| Crystal | Space group | Method | Result |
|---|---|---|---|
| BiITe | P3m1, no. 156 | r2SCAN + SOC | valence-band spin-splitting energy 210 meV; CB spin splitting 290 meV; linear spin-splitting coefficient of the conduction band 3.1 eV Å |
| Ga$_3$IrLa$_4$ | Pmm2, no. 25 | r2SCAN | reflectance at a wavelength of 450 nm 52 %; reflectance at a wavelength of 550 nm 53 %; reflectance at a wavelength of 633 nm 55 %; reflectance at a wavelength of 650 nm 54 % |
| C$_{24}$H$_{22}$Na$_2$O$_{12}$P$_4$ | P$\bar{1}$, no. 2 | r2SCAN+rVV10 | electron occupation of the 1s subshell per hydrogen atom 0.6; centroid of the occupied H 1s PDOS (E$_{VBM}$ = 0) -6.06 eV; electron occupation of the 2p subshell per carbon atom 2.9; centroid of the occupied C 2p PDOS (E$_{VBM}$ = 0) -4.44 eV; electron occupation of the 3p subshell per phosphorus atom 1.3; centroid of the occupied P 3p PDOS (E$_{VBM}$ = 0) -6.02 eV |
| Ni$_8$P$_2$Pt | Cm, no. 8 | r2SCAN | computed energy gap 0.00 eV |